{"compound": "gas-phase dissociation ZrCpMe2⁺ → ZrMe2 + Cp⁺", "method": "ωB97M-V//ωB97X-D3(BJ)", "remark": "not checked against measurements; a ground state's spin is unsure", "0 K dissociation energy [eV]": 7.01}
{"compound": "aqueous species HfCl3(OH)3²⁻", "system": "octahedrally coordinated, singlet spin state", "method": "ωB97M-V/SMD//B3LYP-D4 with 12 explicit outer waters", "total charge on the outer waters from IAO population analysis [e]": -0.36}
{"compound": "Ti2AlC", "space_group": "P63/mmc", "system": "interstitial O, most stable site, O next to 3 Al and 2 Ti, O taken from O2 gas", "method": "RPBE on rescaled r²SCAN geometries", "remark": "not checked against measurements", "dissolution energy neglecting zero-point vibrations [eV]": -3.29, "ZPE-corrected solution energy (ZPE from r2SCAN) [eV]": -3.26}
{"compound": "OH-terminated amorphous Al2O3 (7.2 OH nm⁻²)", "system": "reaction O-[C3H9Si]* + HfCl4 → O-HfCl3* + [C3H9Si]Cl at a full inhibitor layer of (dimethylamino)trimethylsilane (bound by SiMe3(NMe2) + H* → SiC3H9* + C2H7N; 2.7 per nm²), less one molecule per cell,, supercell area of 1.11 nm²", "method": "rev-vdW-DF2//r²SCAN+rVV10", "remark": "not checked against measurements; one patch of a glass that a learned potential made; the slab has a lower form", "TS energy relative to separated reactants [eV]": 0.11, "barrier height measured from the adsorbed state [eV]": 1.69, "reaction energy from the separated reactants to the adsorbed products [eV]": -1.21, "overall reaction energy, separated reactants to separated products [eV]": -0.51}